Simulation summary

[vdW-DF] (110)-oriented ScAuAgGa surface (F-43m), 6.9 Å film (remark: doubtful: the cells may differ in a second way, such as a distortion that only some of them made, so their differences needn't come from the stated change): density of states N(E) averaged over approximately E_F ± 0.2 eV = 0.677 states/eV per atom
[r²SCAN] FeGa3 (P42/mnm), mercury substituting for gallium (3-fold site), 1 in 24 (remark: doubtful: the cells may be in different spin or electronic states, so their differences needn't come from the stated change): a-axis length = 6.200 Å, lattice parameter c = 6.596 Å, change in average atomic volume = 2.031 %
[r²SCAN] CoNiCu (P4mm), (110) surface, 5.2 Å film: surface formation energy = 2.22 J m⁻²
[LMBJ] pyrite-type GeN2 (Pa-3), Mg substituting for Ge, 25% Mg (remark: doubtful: the cells may be in different spin or electronic states, so their differences needn't come from the stated change): calculated widest band gap in the vicinity of the Fermi level = 2.013 eV
[TASK] Hf2SSe3 (P21/m), atomically thin sheet, 2 layers: directionally averaged hole effective mass (harmonic mean) = 0.242 m₀
[r²SCAN] (100)-oriented Co3Cu4 surface (I4mm), 6.2 Å film: average nearest-neighbour interatomic distance = 2.403 Å, slab thickness between the outermost nuclei = 4.921 Å, minimum distance between any two atoms = 2.274 Å
[HISS] In3Ga3SeTe5 (Cm): calculated energy gap = 1.73 eV
[LDA] In2Al2PAs3 (Amm2), neutral vacant arsenic site (site 1 of 2), 32-atom cell: calculated widest band gap in the vicinity of the Fermi level = 0.518 eV, calculated highest occupied to lowest unoccupied eigenvalue gap = 0.000 eV
[LDA] Sn2Si5CGe6 (P1), indium substituting for tin (site 1 of 2), 1 in 6: calculated widest band gap in the vicinity of the Fermi level = 0.294 eV, calculated highest occupied to lowest unoccupied eigenvalue gap = 0.000 eV
[HSE06] (110)-oriented Co2ZnSi surface (P4/mmm), 11.4 Å film: calculated energy gap = 0.00 eV
[PET-OMat-S (machine-learned potential)] La2Cu6Al (P-3m1): average volume per atom = 17.7 Å3/atom
[TM] In5Sb2PS3 (Pmm2) (remark: doubtful: it includes the strain energy of another functional's geometry): ΔE_f = -0.24 eV/atom
[PBEsol] CuSbS2 (P-1), nickel substituting for copper (2-fold site), 1 in 8: energy of substitution = -0.03 eV
[MS1] K4AuCuAsP (Cm): ΔE_f = -0.46 eV/atom
[LDA] Mn2CoPtNi8 (P2/m), Al substituting for Ni (site 2 of 5), 6.25% Al: density of states N(E) averaged over approximately E_F ± 0.4 eV = 1.421 states/eV per atom, spin polarisation in the vicinity of the Fermi level = -8.60 %, cell spin magnetic moment = 22.07 Bohr magnetons, maximum spin magnetic moment on a single atom = 3.082 Bohr magnetons
[PBEsol] η-Ti4Cu2O, chromium substituting for titanium (6-fold site), 1 in 16: energy of substitution = 1.04 eV
[r2SCAN+D3(BJ)-ATM] TiNb4C4 (I4/m), boron substituting for carbon, 1 in 16: density of states N(E) averaged over approximately E_F ± 0.4 eV = 0.390 states/eV per atom
[PBEsol] Y3LuSi4 (Cm): average volume per atom = 20.7 Å3/atom
[r2SCAN+D3(BJ)-ATM] (010)-oriented TaVWSi6 surface (Fmm2), 4.0 Å film: density of states N(E) averaged over approximately E_F ± 0.2 eV = 0.942 states/eV per atom
[HSE06] Cd3SnSe4 (I-42m), (100) surface, 12.5 Å film: surface formation energy = 0.49 J m⁻²
[PET-OMat-S (machine-learned potential)] Ti8Co5Ir3 (I4/mmm) (remark: doubtful: the cell and its end members may not have kept one structure): energy relative to the composition-weighted average of TiIr and TiCo in their P4/mmm forms = -9.336 meV atom⁻¹
[r2SCAN+D4] MgTe (R-3m), atomically thin sheet, 1 layer: CBM depth below vacuum = 2.80 eV
[r²SCAN] RuSeTe (P213): ΔE_f = -0.45 eV/atom
[PBEsol] CaLaAgTe3 (P21/m): bulk modulus K = 40 GPa
[HSE06] (001)-oriented Mg2La8In surface (C2/m), 15.2 Å film: density of states N(E) averaged over approximately E_F ± 0.2 eV = 0.906 states/eV per atom
[r²SCAN] (100)-oriented In5Al surface (Cmmm), 10.1 Å film (remark: doubtful): density of states N(E) averaged over approximately E_F ± 0.2 eV = 0.364 states/eV per atom
[HSE06] (010)-oriented Rb2MgZn2Se4 surface (C2/m), 4.0 Å film: CBM depth below vacuum = 2.36 eV
[rev-vdW-DF2] Pb2CdI6 (P-31m), atomically thin sheet, 2 layers: calculated energy gap = 2.34 eV
[PBEsol] SrRhO6At (P312): minimum optical phonon frequency ω_min at the Γ point (imaginary modes negative) = 107.0 1/cm
[PBEsol] Ba3SnCl2 (Immm), (001) surface, 13.7 Å film: work function φ = 1.67 eV
[HSE06] HgSbAs (R3m), (11-20) surface, 5.8 Å film (remark: doubtful): CBM depth below vacuum = 4.31 eV
[r²SCAN] W2TiVO8 (P2/m), neutral vacant oxygen site (next to 2 Ti and 1 W), 24-atom cell, from the pure elements (remark: not the ground state): formation energy E_f = 6.30 eV